compound, space group, case, method, remark, result
4H-CSi, -, "pair made of a B-on-C substitution and a Ga-on-Si substitution (BC–GaSi), in its lowest form at each charge", DFT-r2SCAN, the pair may not be bound; not checked against measurements, "lowest principal value of the elastic dipole (positive if it expands the crystal) (charge -2, Fermi level at the valence band top) 10.3 eV; middle principal value of the elastic dipole (positive if it expands the crystal) (charge -2, Fermi level at the valence band top) 11.2 eV; highest principal value of the elastic dipole (positive if it expands the crystal) (charge -2, Fermi level at the valence band top) 19.2 eV"
cubic O₃Y₂, "Ia3̄, No. 206", "Be interstitial (Beᵢ), in the lowest form on its migration path", DFT-PBEsol, a rival form or path lies close; not checked against measurements, "lowest principal value of the elastic dipole (positive if it expands the crystal) (charge +2, Fermi level at the valence band top) 4.3 eV; middle principal value of the elastic dipole (positive if it expands the crystal) (charge +2, Fermi level at the valence band top) 7.4 eV; highest principal value of the elastic dipole (positive if it expands the crystal) (charge +2, Fermi level at the valence band top) 9.1 eV"
diamond cubic Si, -, "pair made of substitutional Bi and a Si self-interstitial (Bi_Si–Siᵢ), in its lowest form at each charge", DFT-HSE06, -, "lowest principal value of the elastic dipole (positive if it expands the crystal) (charge +1, Fermi level at the valence band top) 13.0 eV; middle principal value of the elastic dipole (positive if it expands the crystal) (charge +1, Fermi level at the valence band top) 15.5 eV; highest principal value of the elastic dipole (positive if it expands the crystal) (charge +1, Fermi level at the valence band top) 18.7 eV"
corundum (Al₂O₃), -, "pair made of an Y-on-Al substitution and a Zn-on-Al substitution (YAl–ZnAl), in its lowest form at each charge", HSEsol, the supercell may bias an open shell's anisotropy; not checked against measurements, lowest principal value of the elastic dipole (positive if it expands the crystal) (charge 0) 20.6 eV; middle principal value of the elastic dipole (positive if it expands the crystal) (charge 0) 29.1 eV; highest principal value of the elastic dipole (positive if it expands the crystal) (charge 0) 35.0 eV
periclase (MgO), -, "pair made of a B-on-Mg substitution and a Na-on-Mg substitution (BMg–NaMg), in its lowest form at each charge", DD-r2SCAN, the supercell may bias an open shell's anisotropy; not checked against measurements, "lowest principal value of the elastic dipole (positive if it expands the crystal) (charge -1, Fermi level at the valence band top) 2.7 eV; middle principal value of the elastic dipole (positive if it expands the crystal) (charge -1, Fermi level at the valence band top) 5.0 eV; highest principal value of the elastic dipole (positive if it expands the crystal) (charge -1, Fermi level at the valence band top) 13.9 eV"
wurtzite GaN, "P6₃mc, No. 186", "pair made of a Li-on-Ga substitution and a Mn-on-Ga substitution (LiGa–MnGa), in its lowest form at each charge", DFT-HSE06, not checked against measurements, lowest principal value of the elastic dipole (positive if it expands the crystal) (charge 0) -2.9 eV; middle principal value of the elastic dipole (positive if it expands the crystal) (charge 0) -1.2 eV; highest principal value of the elastic dipole (positive if it expands the crystal) (charge 0) 0.2 eV
bixbyite In₂O₃, "Ia3̄, No. 206", "pair made of a Zr-on-In substitution and a F interstitial (Zr_In–Fᵢ), in its lowest form at each charge", DD-r2SCAN, not checked against measurements, lowest principal value of the elastic dipole (positive if it expands the crystal) (charge 0) 3.2 eV; middle principal value of the elastic dipole (positive if it expands the crystal) (charge 0) 7.4 eV; highest principal value of the elastic dipole (positive if it expands the crystal) (charge 0) 7.9 eV
wurtzite ZnO, P63mc, "Cu on Zn's site next to Ga on Zn's site, in its lowest form at each charge", DD-r2SCAN, not checked against measurements, lowest principal value of the elastic dipole (positive if it expands the crystal) (charge 0) 0.1 eV; middle principal value of the elastic dipole (positive if it expands the crystal) (charge 0) 0.7 eV; highest principal value of the elastic dipole (positive if it expands the crystal) (charge 0) 1.7 eV
monoclinic HfO₂, "P2₁/c, No. 14", "pair made of a S-on-O substitution and a W-on-Hf substitution (SO–WHf), in its lowest form at each charge", DFT-HSE06, not checked against measurements, "lowest principal value of the elastic dipole (positive if it expands the crystal) (charge +2, Fermi level at the valence band top) -6.3 eV; middle principal value of the elastic dipole (positive if it expands the crystal) (charge +2, Fermi level at the valence band top) 0.6 eV; highest principal value of the elastic dipole (positive if it expands the crystal) (charge +2, Fermi level at the valence band top) 15.5 eV"
wurtzite BeO, -, "Li interstitial (Liᵢ), in the lowest form on its migration path", DFT-HSE06, not checked against measurements, "lowest principal value of the elastic dipole (positive if it expands the crystal) (charge +1, Fermi level at the valence band top) 5.9 eV; middle principal value of the elastic dipole (positive if it expands the crystal) (charge +1, Fermi level at the valence band top) 5.9 eV; highest principal value of the elastic dipole (positive if it expands the crystal) (charge +1, Fermi level at the valence band top) 9.5 eV"
quartz-type GeO₂, -, "Br interstitial (Brᵢ), in the lowest form on its migration path", DFT-HSE06, not checked against measurements, "lowest principal value of the elastic dipole (positive if it expands the crystal) (charge +1, Fermi level at the valence band top) 4.0 eV; middle principal value of the elastic dipole (positive if it expands the crystal) (charge +1, Fermi level at the valence band top) 4.8 eV; highest principal value of the elastic dipole (positive if it expands the crystal) (charge +1, Fermi level at the valence band top) 7.8 eV"
monoclinic Ga₂O₃, -, "pair made of a Be-on-Ga substitution and a Li-on-Ga substitution (BeGa–LiGa), in its lowest form at each charge", DFT-r2SCAN, not checked against measurements, "lowest principal value of the elastic dipole (positive if it expands the crystal) (charge -1, Fermi level at the valence band top) -1.4 eV; middle principal value of the elastic dipole (positive if it expands the crystal) (charge -1, Fermi level at the valence band top) -0.2 eV; highest principal value of the elastic dipole (positive if it expands the crystal) (charge -1, Fermi level at the valence band top) 2.1 eV"
zinc blende GaP, -, "pair made of an O-on-P substitution and a Zn-on-Ga substitution (OP–ZnGa), in its lowest form at each charge", DFT-r2SCAN, the pair may not be bound; not checked against measurements, "lowest principal value of the elastic dipole (positive if it expands the crystal) (charge -2, Fermi level at the valence band top) -15.4 eV; middle principal value of the elastic dipole (positive if it expands the crystal) (charge -2, Fermi level at the valence band top) -10.5 eV; highest principal value of the elastic dipole (positive if it expands the crystal) (charge -2, Fermi level at the valence band top) 1.6 eV"
alpha-quartz O₂Si, -, "pair made of a Ge-on-Si substitution and an O self-interstitial (Ge_Si–Oᵢ), in its lowest form at each charge", DFT-HSE06, not checked against measurements, "lowest principal value of the elastic dipole (positive if it expands the crystal) (charge -2, Fermi level at the valence band top) 0.2 eV; middle principal value of the elastic dipole (positive if it expands the crystal) (charge -2, Fermi level at the valence band top) 8.9 eV; highest principal value of the elastic dipole (positive if it expands the crystal) (charge -2, Fermi level at the valence band top) 10.9 eV"
zinc-blende GaAs, F-43m, "Cu on Ga's site next to Ga on As's site, in its lowest form at each charge", DFT-HSE06, -, "lowest principal value of the elastic dipole (positive if it expands the crystal) (charge -1, Fermi level at the valence band top) -7.5 eV; middle principal value of the elastic dipole (positive if it expands the crystal) (charge -1, Fermi level at the valence band top) 1.0 eV; highest principal value of the elastic dipole (positive if it expands the crystal) (charge -1, Fermi level at the valence band top) 6.3 eV"
m-O₂Zr, -, "pair made of a Mg-on-Zr substitution and an Y-on-Zr substitution (MgZr–YZr), in its lowest form at each charge", DFT-r2SCAN, the pair may not be bound; not checked against measurements, "lowest principal value of the elastic dipole (positive if it expands the crystal) (charge -3, Fermi level at the valence band top) 5.4 eV; middle principal value of the elastic dipole (positive if it expands the crystal) (charge -3, Fermi level at the valence band top) 5.9 eV; highest principal value of the elastic dipole (positive if it expands the crystal) (charge -3, Fermi level at the valence band top) 19.9 eV"
diamond-cubic Ge, "Fd3̄m, No. 227", "Bi–vacancy pair (BiGe–VGe), in its lowest form at each charge", DD-r2SCAN, the spin is unsure, "lowest principal value of the elastic dipole (positive if it expands the crystal) (charge -1, Fermi level at the valence band top) -2.4 eV; middle principal value of the elastic dipole (positive if it expands the crystal) (charge -1, Fermi level at the valence band top) -2.4 eV; highest principal value of the elastic dipole (positive if it expands the crystal) (charge -1, Fermi level at the valence band top) -0.6 eV"
rhombohedral AlLaO₃, "R3̄c, No. 167", "He interstitial (Heᵢ), in the lowest form on its migration path", DFT-HSE06, "rough, as the host's stress is far from linear; depends on the cell's size; not checked against measurements", lowest principal value of the elastic dipole (positive if it expands the crystal) (charge 0) 0.6 eV; middle principal value of the elastic dipole (positive if it expands the crystal) (charge 0) 8.7 eV; highest principal value of the elastic dipole (positive if it expands the crystal) (charge 0) 13.1 eV
zinc-blende InP, F-43m, "Mg on In's site next to O on P's site, in its lowest form at each charge", DFT-HSE06, -, lowest principal value of the elastic dipole (positive if it expands the crystal) (charge 0) -11.6 eV; middle principal value of the elastic dipole (positive if it expands the crystal) (charge 0) -11.6 eV; highest principal value of the elastic dipole (positive if it expands the crystal) (charge 0) -11.3 eV
A-La₂O₃, -, "pair made of a F-on-O substitution and an Y-on-La substitution (FO–YLa), in its lowest form at each charge", DFT-HSE06, not checked against measurements, "lowest principal value of the elastic dipole (positive if it expands the crystal) (charge +1, Fermi level at the valence band top) -3.6 eV; middle principal value of the elastic dipole (positive if it expands the crystal) (charge +1, Fermi level at the valence band top) -3.0 eV; highest principal value of the elastic dipole (positive if it expands the crystal) (charge +1, Fermi level at the valence band top) -2.1 eV"